DFT results

r2SCAN + T-matrix and Boltzmann transport run on beta-SiC, Sb at the C position, charge state +1, free-carrier scattering neglected (remark: this method missed its lab check on dopants that give free carriers; the defect's scattering is probably a little low; may not be converged in the phonon mesh) finished: lattice thermal conductivity at 300 K (1e17 defects/cm³) = 499 W/(m K), lattice thermal conductivity at 300 K (1e18 defects/cm³) = 467 W/(m K), lattice thermal conductivity at 300 K (1e19 defects/cm³) = 365 W/(m K), lattice thermal conductivity at 300 K (1e20 defects/cm³) = 182 W/(m K)